DFT results

## monoclinic CaCo₂Mn₄O₁₂ [C2]
r2SCAN+U+rVV10 results
Curie temperature: 14 K
mean field temperature: 37 K
Curie Weiss temperature: 37 K
magnon bandwidth: 11 meV

## orthorhombic Fe₃Mn [Imm2]
r²SCAN results
width of hyperbolic range: 0.00 eV
mean interband ε2 from 800 to 2500 nm: 20

## tetragonal Ta₈Ti [I4/mmm]
r²SCAN results
field gradient Vzz (Ti): 0.35 ×10²¹ V/m²
field gradient's asymmetry (Ti): 0.01
quadrupole coupling size (Ti): 2.11 MHz
highest NQR line (Ti): 0.452 MHz

## monoclinic Ag₂Au₈Ni [C2/m]
r²SCAN results
mean Bader charge (Ni): 0.40 e
mean Bader charge (Ag): 0.26 e
mean Bader charge (Au): -0.12 e

## tetragonal CeCu₂GdO₂Te₂ [P4mm]
HSE results
theoretical least direct gap: 2.32 eV

## monoclinic Ge₄PdPt₃ [Pm]
r²SCAN results
volume: 16 Å³ per atom

## tetragonal Bi₃Ca₂O₂Sc₄ [I4/mmm]
r²SCAN results
volume: 22 Å³ per atom

## cubic FeMnO₆Sr₂ [Fm-3m]
r2SCAN+U results
states at the Fermi level: 0.31 per eV per atom